Q: What does r2SCAN give for a free-standing 0.21 nm thick (111) film of Cu in Fm-3m (1 atomic layer)?
A: The density of states at the Fermi level is 0.262 states/(eV atom).

Task: estimate the LDA on PBEsol geometries result for randomly placed Cu vacancies in tetragonal Al2Cu in I4/mcm (c = 6.2/100 per lattice site, or 19% relative to Cu sites only).
Answer: density of states at the Fermi level 0.37 states/(eV atom)